{"compound": "PdGaTe4", "space_group": "No. 2", "method": "PET-OMat-S (machine-learned potential)", "highest Γ-point phonon frequency of the simulation cell [cm^-1]": 161.2}